Task: estimate the ωB97X-D3(BJ) result for gaseous Hacnac (name: 4-methylamino-3-penten-2-one).
Answer: Hirshfeld charge of the oxygen atom -0.30 e

Task: estimate the ωB97X-D3(BJ) result for gaseous CF3OCH3⁻ (doublet, in loosely held pieces, anion of: methyl trifluoromethyl ether).
Answer: Hirshfeld charge of the oxygen atom -0.44 e, Hirshfeld charge q(F) per atom -0.21 e, Hirshfeld atomic spin population of oxygen 0.00 and Hirshfeld spin on each F 0.00